{"formula": "Ti3AlC2", "sg": "P6_3/mmc, no. 194", "case": "+0.75% (0001) biaxial strain", "xc": "PET-OMat-S (machine-learned potential)", "volume [Å³/atom]": 12.9}
{"formula": "Ti2CS2", "sg": "I4/mmm, no. 139", "xc": "rVV10", "density of states within about 0.2 eV of the Fermi level [states/eV per atom]": 0.366}